{"compound": "Ta3Mo3N4", "space_group": "No. 99", "system": "+1% [110] uniaxial strain", "method": "DFT (PBE)", "density of states within about 0.2 eV of the Fermi energy [states/eV per atom]": 0.347, "strain energy [meV per atom]": 2.143, "σ (uniaxial, tension positive) [GPa]": 5.541}
{"compound": "TiNbRuAl", "space_group": "F-43m", "system": "at 10 GPa", "method": "revTPSS", "density of states within about 0.2 eV of the Fermi energy [states/eV per atom]": 1.158, "average v_F [10⁵ m/s]": 2.671}
{"compound": "Ag", "space_group": "No. 166", "system": "at p = 8 GPa", "method": "WC", "density of states within about 0.2 eV of the Fermi energy [states/eV per atom]": 0.271, "average v_F [10⁵ m/s]": 13.03}
{"compound": "ordered NiGe0.5Si0.5", "space_group": "No. 26", "system": "-1.5% [010] uniaxial strain", "method": "DFT (PBE)", "density of states within about 0.2 eV of the Fermi energy [states/eV per atom]": 0.286, "strain energy [meV per atom]": 1.058, "σ (uniaxial, tension positive) [GPa]": -1.834}
{"compound": "CdSnSe2", "space_group": "No. 99", "method": "r²SCAN+rVV10", "density of states within about 0.2 eV of the Fermi energy [states/eV per atom]": 0.128}
{"compound": "ScHfIr4", "space_group": "F-43m", "system": "on the lattice of ScHfCo4", "method": "rev-vdW-DF2", "density of states within about 0.2 eV of the Fermi energy [states/eV per atom]": 0.513}
{"compound": "InS", "space_group": "F-43m", "method": "DFT (PBEsol)", "density of states within about 0.2 eV of the Fermi energy [states/eV per atom]": 0.575, "average v_F [10⁵ m/s]": 4.705, "energy difference ΔE with respect to the Pnnm phase [meV per atom]": 313.0}
{"compound": "PtNiTe2", "space_group": "No. 160", "system": "ε_biax = +0.75% in the (0001) plane", "method": "r²SCAN+rVV10", "density of states within about 0.2 eV of the Fermi energy [states/eV per atom]": 0.494, "average v_F [10⁵ m/s]": 7.312}
{"compound": "WTiO4", "space_group": "No. 65", "system": "at p = 8 GPa", "method": "RPBE", "density of states within about 0.2 eV of the Fermi energy [states/eV per atom]": 0.614}
{"compound": "InVP2I2", "space_group": "No. 187", "system": "ε_biax = +1% in the (0001) plane", "method": "PBE+D3(BJ)", "density of states within about 0.2 eV of the Fermi energy [states/eV per atom]": 0.467, "strain energy [meV per atom]": 1.901, "half-trace of the in-plane stress tensor (compression negative) [GPa]": 1.245}
{"compound": "BaPbV2Se6", "space_group": "No. 187", "system": "at p = 6 GPa", "method": "DFT (PBE)", "density of states within about 0.2 eV of the Fermi energy [states/eV per atom]": 0.726, "spin polarization ratio near the Fermi energy [%]": 62.17, "maximum site-projected spin moment [μ_B]": 0.531}
{"compound": "MnFeAs", "space_group": "No. 189", "method": "DFT (PBE)", "remark": "doubtful", "density of states within about 0.2 eV of the Fermi energy [states/eV per atom]": 0.423, "spin polarization ratio near the Fermi energy [%]": -27.19}